Calculated properties

* rhombohedral ordered Hg0.5Cd0.5O (space group R-3m), Ni on the Cd site (Ni_Cd): r²SCAN with HSE06 band edges unpaired electron count at charge +2 0.00, unpaired electron count at charge +1 1, unpaired electron count at charge 0 2
* matlockite-type neodymium oxychloride, Cl-on-O antisite (Cl_O): r²SCAN with HSE06 band edges (remark: further charges may be stable) unpaired electron count at charge +1 0.00, unpaired electron count at charge 0 1